Simulation summary

Task: estimate the HISS result for Y2NiZn (space group Amm2).
Answer: DOS within ~0.2 eV of EF 0.672 states/eV per atom and average vF 3.526 10⁵ m/s